tin magnesium oxide SnMgO2 (P2_1/m), -1% biaxial strain in the (001) plane | PET-OMAD-S (machine-learned potential) | mean atomic volume: 16 A^3/atom